the aqueous cleavage of the Ta-O bond of TaO(OH)2-OTaO(OH)2 (a cluster model of Ta2O5) by H3PO4, 3 further explicit waters, etchant at 1 mol/L, a path on which the metal first binds the new group / PBE0-D3(BJ)/SMD//B3LYP-D4 (remark: this method missed its lab check; the metal has fewer neighbors than in many solids, so may react far more easily than its film; the metal may hold too few waters; ωB97M-V's barriers on metals are below measured ones; forms with a further bridge, which can be much lower, were left out) / ΔG‡ at 25 °C (maximum rise in G from the reactants or any prior minimum): 57.7 kJ/mol
Mn diffusion in the Rh bulk / RPBE (remark: the same calculation in r2SCAN missed its lab check) / relative stability of substitutional Mn (energy above the lowest-energy Mn state there): 0.00 eV / energy difference between the substitutional Mn–vacancy pair on Rh sites and the most stable state of Mn there: 1.67 eV